{"formula": "alpha-cristobalite SiO2 (101) surface carrying 4.9 × 10¹⁴ single silanols/cm²", "case": "band of the Si-O stretch of OH bonded to Si (mixed with the bend of OH bonded to Si; motion of the slab's own bonds; 5 modes per cell) at the reacting site before the step O-H* + RuCp2 → O-Ru(C5H5)* + CpH, 1.6 nm² surface cell", "xc": "r²SCAN+rVV10", "remark": "such values missed their lab check in r2SCAN+rVV10", "ω_harm (intensity-weighted mean) [cm⁻¹]": 915, "harmonic vibrational frequency upon H-to-D isotopic substitution [cm⁻¹]": 873}